Calculated properties

PET-OMAD-S (machine-learned potential) run on Pb3Ge7 (R3m, No. 160) finished: formation energy = 0.18 eV per atom
r2SCAN run on Ca2In2I3Cl3 (Cm, No. 8) finished: formation energy = -1.74 eV per atom